DFT results

[HSE] Sr2Pd2Ag (Immm) (remark: without LO-TO splitting): highest Γ-point phonon frequency = 148 cm^-1
[r²SCAN] Mg-Y-Au-Cu compound MgYAuCu (#216): mean atomic volume = 19.4 Å^3/atom
[GGA-PBEsol] titanium zirconium bismuth antimonide (Ti₂Zr₂BiSb) (#63): formation enthalpy = -0.37 eV/atom
[HSE] scandium niobium germanide (ScNbGe) (#129): formation enthalpy = -0.75 eV/atom
[r²SCAN] Zr-Pt-Li-Zn compound Zr₃Pt₂LiZn₃ (#189): density of electronic states g(E) within roughly 0.2 eV on either side of the Fermi level = 0.515 states/eV per atom
[r²SCAN] ordered Mg₀.₂₅Cd₀.₇₅O (#47): a-axis lattice constant = 3.240 Å, b-axis lattice constant = 4.631 Å, c = 6.581 Å, D_calc = 7.157 g cm⁻³, average nearest-neighbor distance ⟨dNN⟩ = 2.256 Å
[GGA-PBEsol] Zn₅S₃SeTe (#160), (101̄0) biaxial strain, ε∥ = +3%, ε⊥ = 0 (remark: without LO-TO splitting): highest Γ-point phonon frequency = 305 cm^-1
[sX-LDA] InAl₂BP₄ (#160), at a pressure of 8 GPa: calculated electronic band gap = 0.29 eV
[GGA-PBEsol] Sn₂CSi (#5): D_calc = 5.780 g cm⁻³, average nearest-neighbor distance ⟨dNN⟩ = 1.999 Å, a-axis lattice constant = 8.965 Å, b-axis lattice constant = 7.968 Å, c = 6.019 Å, cell angle beta (conventional cell) = 132.1 °
[rVV10] TaZrS₃Te (#156), fixed TaMoS₃Te cell (remark: without LO-TO splitting): highest Γ-point phonon frequency = 379 cm^-1
[r2SCAN+SOC] Sc-Co-Ga compound Sc₂Co₃Ga (#166), at a pressure of 10 GPa: mean atomic volume = 13.1 Å^3/atom
[HSE] indium gallium aluminum antimonide (InGaAlSb₃) (#8) (remark: doubtful: it includes the strain energy of another functional's geometry): mixing energy relative to Ga₂AlSb₃ and In₂AlSb₃ in the Cm structure = 4.668 meV per atom